DFT results

- hydroxylated α-cristobalite SiO2(101) (single silanols, 4.9 OH/nm²), O atom (in C8H23OSb2Si2; bonded to C and Sb; accepting an H bond from O) of the adsorbed product of the step O-Sb(OEt)2* + Sb(SiMe3)3 → O-Sb(OEt)(Sb(SiMe3)2)* + SiMe3(OEt) (earlier: Sb(OEt)3 binds at O-H and loses OEt as EtOH), coverage 0.61 per nm²: r²SCAN ΔSCF on r²SCAN+rVV10 geometries (remark: not checked against measurements; the product may have lower forms) initial-state part of the O 1s shift (relative to O bonded to C and Sb in gaseous Sb(OEt)3) 1.12 eV
- SiO2 on Si0.75Ge0.25(001) strained to Si, O atom (bonded to 2 Si at 1.59 to 1.70 Å with an angle of 163°; 2.4 Å from the defect's centre; 0.4 Å into the Si0.75Ge0.25 from the interface) at a Ge vacancy (charge -1; spin moment 1 μB; 2.1 Å into the Si0.75Ge0.25 from the interface) in a stack: PBEsol ΔSCF on HSE06 geometries (remark: atoms' shifts narrowly missed their lab check; one small model of the interface; the alloy is an ordered stand-in) initial-state component of the O 1s CLS vs. the same atom in the defect-free cell -0.85 eV, final-state relaxation contribution to the O 1s BE shift vs. the same atom with no defect -0.22 eV
- hydroxyl-terminated hexagonal La2O3(0001) with a surface OH density of 10.0 nm⁻², surface O atom (bonded to 3 La, and to Mo of the adsorbate; 0.8 Å below the adsorbate-free surface's top heavy atom) beside intact adsorbed MoO2Cl2, coverage 0.83 per nm²: r²SCAN ΔSCF on r²SCAN+rVV10 geometries (remark: its lab check passed, but had no case like this; one of several forms of this termination; the surface is metastable, as it has a lower form; partly dissociated, with a bond stretched by over 18%; the substrate's O line converged slowly; a bond of the surface opens) initial-state component of the O 1s binding energy shift with respect to the substrate line 1.63 eV
- adsorbate-free cubic-phase TaN(100) with structural distortion, O atom (bonded to C; one of 2 alike) of intact adsorbed dicobalt hexacarbonyl tert-butylacetylene, coverage 0.65 per nm²: r²SCAN ΔSCF on r²SCAN+rVV10 geometries (remark: not checked against measurements; the thin slab distorts; the surface is metastable, as it has a lower form; a lower magnetic state wasn't used; partly dissociated, with a bond stretched by over 18%; the slab is probably too thin, so it may be 0.4 eV off) initial-state part of the O 1s shift (relative to O bonded to C in gaseous CCTBA, after adding the adsorbate-free surface's work function) -1.55 eV